Calculations on a C atom (in C5HF6O2; bonded to O and 2 C; one of 2 alike) of reacted hexafluoroacetylacetone (enol) (split into C5HF6O2 (on Zn) and H (on O)) on hydroxylated wurtzite ZnO(10-10), with 3.0 terminal OH, 3.0 bridging OH and 3.0 H2O per nm² (coverage 0.75 per nm²) with r2SCAN ΔSCF on r2SCAN+rVV10 geometries (remark: not checked against measurements; other products may be lower) yield an initial-state part of the C 1s shift (relative to C bonded to O and 2 C in gaseous Hhfac, a mean over 2 such atoms) of -0.81 eV.
With r2SCAN ΔSCF on r2SCAN+rVV10 geometries, we obtain for a C atom (bonded to 3 H and Si; one of 6 alike) of intact adsorbed SiMe3(NHSiMe3) on La2O3(0001) (hexagonal phase, clean surface) (adsorbed at a surface density of 0.83 × 10¹⁴ per cm²) (remark: not checked against measurements) an initial-state part of the C 1s shift (relative to C bonded to 3 H and Si in gaseous SiMe3(NHSiMe3)) of 0.38 eV.
Calculations on a C atom (in CH3In; bonded to 3 H and In) of reacted InMe3 (split into CH3In (on Cu) and 2 × CH3 (on Cu)) on pristine Cu(100) (adsorbed at a surface density of 0.99 × 10¹⁴ per cm²) with r2SCAN ΔSCF on r2SCAN+rVV10 geometries (remark: not checked against measurements; other products may be lower) yield an initial-state part of the C 1s shift (relative to C bonded to 3 H and In in gaseous InMe3, after adding the adsorbate-free surface's work function) of 1.16 eV.
Calculations on a C atom (bonded to 3 F and C) of intact adsorbed CF3COOH on p(2×2) asymmetric-dimer reconstruction of clean Ge(100) (adsorbed at a surface density of 0.78 × 10¹⁴ per cm²) with r2SCAN ΔSCF on r2SCAN+rVV10 geometries (remark: not checked against measurements) yield an initial-state contribution to the C 1s core-level shift relative to C bonded to 3 F and C in gas-phase CF3COOH of -0.90 eV.
With r2SCAN ΔSCF on r2SCAN+rVV10 geometries, we obtain for a C atom (in C4H9S; bonded to 3 H and C) of reacted BuSH (split into C4H9S (on Si) and H (on Si)) on bare NiSi(010), in the setting Pnma, whose b is the shortest axis (coverage 0.89 per nm²) (remark: not checked against measurements; the thin slab distorts; the surface is metastable, as it has a lower form; other products may be lower) an initial-state part of the C 1s shift (relative to C bonded to 3 H and C in gaseous BuSH, after adding the adsorbate-free surface's work function) of 0.41 eV.
Calculations on a C atom (bonded to 3 H and N; one of 3 alike) of intact adsorbed AlH3(NMe3) on pristine Mo(110) (adsorbed at a surface density of 0.89 × 10¹⁴ per cm²) with r2SCAN ΔSCF on r2SCAN+rVV10 geometries (remark: not checked against measurements; at best metastable, as a reacted form is lower) yield an initial-state part of the C 1s shift (relative to C bonded to 3 H and N in gaseous AlH3(NMe3), after adding the adsorbate-free surface's work function) of 1.57 eV.
With r2SCAN ΔSCF on r2SCAN+rVV10 geometries, we obtain for a C atom (in C5HF6O2; bonded to O and 2 C; one of 2 alike) of reacted hexafluoroacetylacetone (enol) (split into C5HF6O2 (on Hf) and H (on O)) on hydroxylated (-111) surface of monoclinic HfO2 with 2.3 terminal and 2.3 bridging OH groups per nm² (adsorbed at a surface density of 0.76 × 10¹⁴ per cm²) (remark: not checked against measurements; other products may be lower) an initial-state part of the C 1s shift (relative to C bonded to O and 2 C in gaseous Hhfac, a mean over 2 such atoms) of -0.15 eV.
Calculations on a C atom (in C4H10O2Sb; bonded to 2 H, O and C; C-O 1.43 Å, C-C 1.51 Å) of the adsorbed product of the step O-H* + Sb(OEt)3 → O-Sb(OEt)2* + EtOH on α-cristobalite SiO2(101) with 4.9 single silanols per nm² (coverage 0.61 per nm²) with r2SCAN ΔSCF on r2SCAN+rVV10 geometries (remark: not checked against measurements; the product may have lower forms) yield an initial-state part of the C 1s shift (relative to C bonded to 2 H, O and C in gaseous Sb(OEt)3) of 0.24 eV.
With r2SCAN ΔSCF on r2SCAN+rVV10 geometries, we obtain for a C atom (in C9H17N2Zr; bonded to 3 H and N; one of 4 alike) of the adsorbed product of the step O-H* + ZrCp(NMe2)3 → O-Zr(C5H5)(NMe2)2* + HNMe2 on hydroxylated α-Al2O3(0001) (15.3 bridging OH/nm²) (adsorbed at a surface density of 0.73 × 10¹⁴ per cm²) (remark: not checked against measurements; the product may have lower forms) an initial-state part of the C 1s shift (relative to C bonded to 3 H and N in gaseous ZrCp(NMe2)3) of -0.64 eV.